Computed values

BaMg2Si2O7 (C2/c) was studied in r2SCAN, where its shear modulus equals 43 GPa and its elastic modulus equals 106 GPa.
Within r2SCAN, matlockite-type strontium fluorochloride (P4/nmm, No. 129) is found to have a shear modulus of 28 GPa and an elastic modulus of 71 GPa.
KNaSO4 (P3m1, No. 156) was studied in r2SCAN, where its shear modulus equals 21 GPa and its elastic modulus equals 53 GPa.
C14 ScFe2 (P63/mmc) was studied in r2SCAN, where its shear modulus equals 55 GPa and its elastic modulus equals 142 GPa.
Within r²SCAN+rVV10, cubic ruthenium tetroxide is found to have a shear modulus of 12 GPa and an elastic modulus of 29 GPa.
Within r2SCAN, Sm4Cd3 (R-3, No. 148) is found to have a shear modulus of 14 GPa and an elastic modulus of 38 GPa.
Within r2SCAN, CaB2C2 (I4/mcm) is found to have a shear modulus of 103 GPa and an elastic modulus of 248 GPa.
BaAu3Ge (P4/nmm, No. 129) was studied in r2SCAN, where its shear modulus equals 22 GPa and its elastic modulus equals 59 GPa.
Within r²SCAN+U, 12R-Rb2LiFeF6 is found to have a shear modulus of 25 GPa and an elastic modulus of 64 GPa.
Within r²SCAN+U+rVV10, NbVCl6 (P2/m) is found to have a shear modulus of 13 GPa and an elastic modulus of 32 GPa.
LiSnVO4 (Imma) was studied in r²SCAN+U+rVV10, where its shear modulus equals 70 GPa and its elastic modulus equals 176 GPa.
Ag2BeSnS4 (I-4, No. 82) was studied in r²SCAN+rVV10, where its shear modulus equals 18 GPa and its elastic modulus equals 50 GPa.